Simulation summary

Compound; Space group; Case; Theory; Remark; Calculated Eg [eV]
cesium gold fluoride (CsAuF6); R-3m; (11-20) slab, slab thickness = 4.0 Å; DFT-HSE06; -; 4.7
(101) MnK2Cl4Br2 surface; I4/mmm; slab thickness = 5.7 Å; PBEsol+DMFT; -; 1.6
niobium vanadium telluride (Nb3VTe8); R-3m; two-dimensional (2D) nanosheet, 1-layer slab; HSE06+D3(BJ); not the ground state; 0.0
Y-Sc-Al compound YSc2Al6; P6/mmm; -; DFT-HSE06; -; 0.0
Ti2FeIn; P-1; -; DFT-HSE06; -; 0.0
ZrSn2Te2Se4; Cm; -; HSE06+D3(BJ); -; 0.0
NbSiBi; P4/nmm; -; DFT-HSE06; -; 0.0
Ti-W-Mn compound TiW2Mn; F-43m; (110) slab, slab thickness = 8.6 Å; optB86b-vdW; -; 0.0
Ta-Pt compound TaPt8; I4/mmm; (110) slab, slab thickness = 17.7 Å; DFT-r2SCAN; -; 0.0
lithium vanadium selenide (LiVSe2); R3m; -; DFT-r2SCAN; -; 0.5
calcium aluminum telluride (CaAl2Te4); I422; (100) slab, slab thickness = 8.0 Å; DFT-HSE06; -; 2.8
Pd3In2Sb; -; (110) film, about 12 Å thick (on the ordered crystal's own axes), with Tl for the outermost In; DFT-HSE06; -; 0.0
Au2Ag7Ga2; C2/m; (010) surface, 8.0 Å film; DFT-r2SCAN; -; 0.0
(11-20) Mn6CN2 surface; P-31m; slab thickness = 7.1 Å; DFT-r2SCAN; -; 0.0
Sc-Ru-Ga compound Sc5Ru4Ga; P4/mmm; (101) slab, slab thickness = 9.4 Å; DFT-r2SCAN; -; 0.0
Au2Sn3; R-3c; (10-11) surface, 8.8 Å film; HSEsol+SOC; -; 0.0